{"compound": "amorphous InGaZnO4", "system": "O atom (neighbours Zn at 1.93 Å (which has 4 O), In at 2.07 Å (5 O), In at 2.11 Å (4 O); 3.02 Å from the defect) at an O vacancy (charge +1; the missing O was bonded to 2 In and 2 Zn; nearest metals In at 2.1 Å, Zn at 2.4 Å, In at 2.4 Å, Zn at 2.8 Å and Zn at 3.8 Å)", "method": "LAK on r2SCAN geometries", "remark": "not checked against measurements; a learned potential made the glass; it may ionize in a larger cell; this form is never the stable one in HSE06", "isotropic ¹⁷O hyperfine coupling [MHz]": -76.5, "principal ¹⁷O hyperfine value (smallest in size) [MHz]": -68.4, "principal ¹⁷O hyperfine value (middle in size) [MHz]": -68.8, "principal ¹⁷O hyperfine value (largest in size) [MHz]": -92.4}